[vdW-DF3-opt2] rock-salt TiN (Fm-3m, no. 225), gallium-on-titanium substitution (GaTi), 1/16 substitution (remark: doubtful: it includes the strain energy of another functional's geometry): ΔE_sub = 4.5 eV
[DFT (r2SCAN)] Hf5Rh4Zn (P4/mmm), Zr substituting for Hf (site 1 of 3), 1 in 20: ΔE_sub = 0.2 eV
[rev-vdW-DF2] Ruddlesden–Popper Ti2Sr3O7 (I4/mmm, no. 139), tin-on-titanium substitution (SnTi), 1/8 substitution (remark: doubtful: it includes the strain energy of another functional's geometry): ΔE_sub = 5.9 eV
[hybrid DFT (HSE06)] YSiO (R-3m), As substituting for Si, 1 in 14 (remark: doubtful: it includes the strain energy of another functional's geometry): ΔE_sub = 0.5 eV
[DFT (r2SCAN)] CdAs2 (I4122, no. 98), molybdenum-on-cadmium substitution (MoCd), 1/16 substitution: ΔE_sub = 2.6 eV
[PET-MAD-S 1.6 (machine-learned potential)] B1 InN, fluorine-on-nitrogen substitution (FN), 1/16 substitution: ΔE_sub = -3.5 eV
[PET-OMat-S (machine-learned potential)] A-type Y2O3 (P-3m1), Cd substituting for Y, 1 in 18: ΔE_sub = 6.9 eV
[hybrid DFT (HSE06)] BaSi4O9 (P-6c2, no. 188), iridium-on-silicon substitution (IrSi) (4-fold site), 1/8 substitution: ΔE_sub = 8.8 eV
[MACE-MPA-0 (machine-learned potential)] SnGaAg2Se4 (I-4, no. 82), manganese-on-silver substitution (MnAg) (site 1 of 2), 1/10 substitution: ΔE_sub = -0.2 eV
[hybrid DFT (HSE06)] Sn2Si3 (I-4m2, no. 119), bismuth-on-tin substitution (BiSn) (site 2 of 3), 1/12 substitution (remark: doubtful: it includes the strain energy of another functional's geometry): ΔE_sub = 1.3 eV
[DFT (LDA)] Sn3Si5 (I-42m, no. 121), antimony-on-tin substitution (SbSn) (site 2 of 2), 1/15 substitution (remark: doubtful): ΔE_sub = 0.7 eV
[r2SCAN+rVV10] V2Sr2O7 (C2/m, no. 12), titanium-on-vanadium substitution (Ti_V), 1/6 substitution: ΔE_sub = 1.3 eV
[DFT (r2SCAN)] Ga7P2As2Sb3 (P1, no. 1), aluminum-on-gallium substitution (AlGa) (next to 4 Sb), 1/14 substitution: ΔE_sub = 0.0 eV
[DFT (r2SCAN)] CuAl2-type Ta2Ni (I4/mcm), Pd substituting for Ni, 1 in 8: ΔE_sub = 0.5 eV
[PET-OMat-S (machine-learned potential)] IrSr4O6 (R-3c, no. 167), lead-on-iridium substitution (PbIr), 1/4 substitution: ΔE_sub = 0.1 eV
[r2SCAN+SOC] TiNb3CN3 (Pm-3m), S substituting for C, 1 in 4 (remark: doubtful: it includes the strain energy of another functional's geometry): ΔE_sub = 1.2 eV
[hybrid DFT (HSE06)] IrPTe (Pbca), Sn substituting for P, 1 in 8 (remark: doubtful: it includes the strain energy of another functional's geometry): ΔE_sub = 2.0 eV
[r2SCAN+rVV10] InAgMg2Te4 (I-42m, no. 121), silicon-on-indium substitution (SiIn), 1/4 substitution (remark: doubtful: it includes the strain energy of another functional's geometry): ΔE_sub = 2.1 eV
[DFT (r2SCAN)] CuAu-type InCuS2, tungsten-on-indium substitution (WIn), 1/8 substitution: ΔE_sub = 2.6 eV
[DFT (LDA)] In5Ag2 (I4/mmm, no. 139), cadmium-on-indium substitution (CdIn) (site 2 of 3), 1/25 substitution (remark: doubtful: it includes the strain energy of another functional's geometry): ΔE_sub = 0.0 eV
[DFT-PBEsol] hcp Fe (P63/mmc, no. 194), platinum on a lattice site (PtFe), 1/36 substitution (remark: doubtful: it relaxed to a cell whose proportions differ from the given one's by over 8%): ΔE_sub = 0.3 eV
[DFT-PBEsol] InPd4Mn3 (I4/mmm, no. 139), cadmium-on-indium substitution (CdIn), 1/4 substitution: ΔE_sub = 0.4 eV
[AM05] CuAg2AsO4 (P1, no. 1), gold-on-silver substitution (AuAg) (8-fold site), 1/10 substitution (remark: doubtful: it includes the strain energy of another functional's geometry): ΔE_sub = 1.0 eV
[DFT-PBEsol] AgAuRhY (Pmmm, no. 47), platinum-on-gold substitution (PtAu), 1/8 substitution (remark: doubtful): ΔE_sub = -0.8 eV